Simulation summary

[mBEEF] BaSnHgO₂Cl₂ (Cm), on the lattice of SnPbHgO2Cl2: theoretical direct band gap = 2.954 eV